Simulation summary

According to DFT-HSE06, Ga at the As site near the In0.5Ga0.5As(110) interface with Al2O3 on top (site 3.1 Å inside In0.5Ga0.5As from interface 1, where the upper (110) face of In0.5Ga0.5As meets Al2O3, with 2 Ga and 2 In nearest neighbours) (remark: one site in one model; one charge is only metastable; this method missed its lab check) has an ε(0/-2) − E_VBM, In0.5Ga0.5As of 0.83 eV, an E_CBM(In0.5Ga0.5As) − ε(0/-2) of -0.31 eV, a trap energy ET − EV for the 0/-2 transition, with respect to the a-Al2O3 valence band of 4.91 eV, a thermodynamic transition level (0/-2), energy below the conduction band minimum of amorphous Al2O3 of 0.53 eV, an ε(-1/-2) − E_VBM, In0.5Ga0.5As of 0.75 eV and an E_CBM(In0.5Ga0.5As) − ε(-1/-2) of -0.23 eV.